## amorphous Ga-Zn-O with Ga:Zn = 5:1, O atom (bonded to 2 Ga and 1 Zn at 1.89 to 1.90 Å), melt-quench model no. 2, without defects
DFT (r2SCAN) results
remark: such values missed their lab check; a learned potential made the glass
¹⁷O C_Q: 4.69 MHz
ηQ: 0.14